1. Pd2TlS3 [No. 164]: r2SCAN ion-clamped dielectric constant 16.06, frequency of the softest optical mode at the Brillouin-zone center 41 1/cm, frequency of the highest optical mode at the Γ point (LO–TO splitting included) 333 1/cm
2. Ca2MgAsN [Ima2]: r2SCAN ion-clamped dielectric constant 7.76, frequency of the softest optical mode at the Brillouin-zone center 40 1/cm, frequency of the highest optical mode at the Γ point (LO–TO splitting included) 528 1/cm, mean wavenumber of the polar vibrational modes 146 1/cm
3. CuBaF4 [No. 36]: PBEsol+U ion-clamped dielectric constant 2.71, lowest optical phonon frequency 56 1/cm, frequency of the highest optical mode at the Γ point (LO–TO splitting included) 551 1/cm, total width Δω of the hyperbolic spectral ranges 334 1/cm, wavenumber of the lowest infrared-active vibration 56 1/cm
4. GeSi2O6 [C2]: r2SCAN ion-clamped dielectric constant 2.54, frequency of the softest optical mode at the Brillouin-zone center 128 1/cm, frequency of the highest optical mode at the Γ point (LO–TO splitting included) 1198 1/cm, mean wavenumber of the polar vibrational modes 379 1/cm
5. CaAs2O6 [No. 162]: r2SCAN ion-clamped dielectric constant 3.35, lowest optical phonon frequency 193 1/cm, frequency of the highest optical mode at the Γ point (LO–TO splitting included) 786 1/cm, Reststrahlen band width (Re ε < 0) within 770–1250 cm⁻¹ 0 1/cm
6. AuNa3Se2 [No. 167]: r2SCAN ion-clamped dielectric constant 4.47
7. WK2Se4 [No. 62]: r2SCAN ion-clamped dielectric constant 5.02
8. PdLi2Br6 [No. 162]: r2SCAN ion-clamped dielectric constant 5.12
9. delafossite AgLuO2: r2SCAN ion-clamped dielectric constant 4.84, frequency of the softest optical mode at the Brillouin-zone center 76 1/cm, frequency of the highest optical mode at the Γ point (LO–TO splitting included) 639 1/cm
10. CsAlO2 [Fd-3m]: r2SCAN ion-clamped dielectric constant 3.08, frequency of the softest optical mode at the Brillouin-zone center 71 1/cm, frequency of the highest optical mode at the Γ point (LO–TO splitting included) 924 1/cm, mean wavenumber of the polar vibrational modes 99 1/cm
11. Li3NbO4 [I-42m]: r2SCAN ion-clamped dielectric constant 3.05, frequency of the softest optical mode at the Brillouin-zone center 256 1/cm, frequency of the highest optical mode at the Γ point (LO–TO splitting included) 841 1/cm
12. SrAu2O4 [I41/a]: r2SCAN ion-clamped dielectric constant 5.84, frequency of the softest optical mode at the Brillouin-zone center 104 1/cm, frequency of the highest optical mode at the Γ point (LO–TO splitting included) 674 1/cm, total width Δω of the hyperbolic spectral ranges 69 1/cm, wavenumber of the lowest infrared-active vibration 107 1/cm
13. half-Heusler PtYSb: r2SCAN ion-clamped dielectric constant 17.91, frequency of the softest optical mode at the Brillouin-zone center 125 1/cm, maximum phonon frequency ω_max 187 1/cm
14. double perovskite HfMgLa2O6: r2SCAN ion-clamped dielectric constant 4.33, frequency of the softest optical mode at the Brillouin-zone center 82 1/cm, frequency of the highest optical mode at the Γ point (LO–TO splitting included) 693 1/cm, mean wavenumber of the polar vibrational modes 175 1/cm
15. Li2Si6O13 [No. 9]: r2SCAN ion-clamped dielectric constant 2.21
16. olivine-type MgLiAsO4: HSE06 ion-clamped dielectric constant 2.77, frequency of the softest optical mode at the Brillouin-zone center 69 1/cm, frequency of the highest optical mode at the Γ point (LO–TO splitting included) 941 1/cm
17. ZnCl2O8 [No. 14]: r2SCAN ion-clamped dielectric constant 2.55
18. SrBrO2(ClO2) [Cm]: r2SCAN ion-clamped dielectric constant 3.15, frequency of the softest optical mode at the Brillouin-zone center 86 1/cm, frequency of the highest optical mode at the Γ point (LO–TO splitting included) 855 1/cm
19. Lu2AgCuTe4 [P-4]: r2SCAN ion-clamped dielectric constant 10.34
20. Al2BePo4 [No. 82]: r2SCAN ion-clamped dielectric constant 9.22
21. brannerite-type V2ZnO6: r2SCAN ion-clamped dielectric constant 5.31, lowest optical phonon frequency 74 1/cm, frequency of the highest optical mode at the Γ point (LO–TO splitting included) 987 1/cm, maximum principal refractive index n_max 2.43, largest principal component of the Born dynamical charge on vanadium 6.49 e
22. tetragonal SrSnO3 [I4/mcm]: r2SCAN ion-clamped dielectric constant 3.96, frequency of the softest optical mode at the Brillouin-zone center -73 1/cm, frequency of the highest optical mode at the Γ point (LO–TO splitting included) 772 1/cm
23. W2In3Li3O12 [No. 146]: r2SCAN ion-clamped dielectric constant 4.54, frequency of the softest optical mode at the Brillouin-zone center 96 1/cm, frequency of the highest optical mode at the Γ point (LO–TO splitting included) 884 1/cm
24. Li2GeO3 [P61]: r2SCAN ion-clamped dielectric constant 2.87, frequency of the softest optical mode at the Brillouin-zone center 80 1/cm, frequency of the highest optical mode at the Γ point (LO–TO splitting included) 874 1/cm, mean wavenumber of the polar vibrational modes 339 1/cm